DFT results

hybrid DFT (HSE06) gives Mo2WSe2Te4 (P-6m2, #187) a calculated widest DOS gap near the Fermi level EF of 0.833 eV and a calculated ε(lowest unoccupied) − ε(highest occupied) of 0.833 eV.

hybrid DFT (HSE06) predicts that the neutral point defect v_O (5-fold site) in PbSr4O5 (I4, #79) (40 atoms per supercell) has a calculated widest DOS gap near the Fermi level EF of 2.093 eV and a calculated ε(lowest unoccupied) − ε(highest occupied) of 2.093 eV.

SOGGA predicts that the point defect W_Nb in Al4RuNbTi2 (Pmmm, #47) (substitution level 1/4) has an electronic density of states near the Fermi level (within about 0.4 eV) of 0.647 states/eV per atom.

DFT (PBEsol) gives ordered Sr0.5Ca0.5SiN (P2_1/m, #11) an electronic density of states near the Fermi level (within about 0.4 eV) of 0.137 states/eV per atom.

TM gives the point defect Sb_Te (site 1 of 3) in Hg2MgTe3 (Cc, #9) (substitution level 1/18) a calculated widest DOS gap near the Fermi level EF of 0.472 eV and a calculated ε(lowest unoccupied) − ε(highest occupied) of 0.000 eV.

r²SCAN+D3(BJ)-ATM gives the neutral point defect v_Se (site 5 of 6) in In2Na2GeSe6 (Cc, #9) (44-site supercell, all Δμ = 0 relative to the elemental phases) (remark: doubtful: it includes the strain energy of another functional's geometry) a formation energy of 2.44 eV.

DFT (r2SCAN) gives L12 Pt3Zn a bulk modulus K of 236 GPa.

DFT (r2SCAN) gives Zn3Fe3Nb2Zr4 (C2/m, #12) an electronic density of states near the Fermi level (within about 0.4 eV) of 0.710 states/eV per atom, a degree of spin polarisation around EF of 20.13 % and a largest on-site spin moment of 1.842 Bohr magnetons.

HSEsol gives the point defect Sb_Fe (15-fold site) in Fe5Si3 (P6_3/mcm, #193) (substitution level 1/20) an electronic density of states near the Fermi level (within about 0.4 eV) of 0.241 states/eV per atom, a degree of spin polarisation around EF of -31.07 % and a largest on-site spin moment of 2.744 Bohr magnetons.

r²SCAN0 predicts that the point defect Ag_W (5-fold site) in triclinic W2La2O9 (substitution level 1/4) has a calculated widest DOS gap near the Fermi level EF of 3.362 eV, a calculated ε(lowest unoccupied) − ε(highest occupied) of 3.362 eV, a total magnetization of the cell of 1 Bohr magnetons and a largest on-site spin moment of 0.852 Bohr magnetons.

DFT (r2SCAN) predicts that Ca3MgS2O2 (Cmmm) has a calculated density of 2.765 g/cm³, an average nearest-neighbour interatomic distance of 2.454 angstrom, an a-axis lattice constant of 7.602 angstrom, a b-axis length of 10.01 angstrom, a c of 3.799 angstrom and a mean O–neighbor distance (6 nearest neighbors) of 2.627 angstrom.

DFT (r2SCAN) gives the (010) surface plane of Hg3S2Te (Cc, #9) (6.5 Å thick film) an E_surf of 0.19 J m⁻².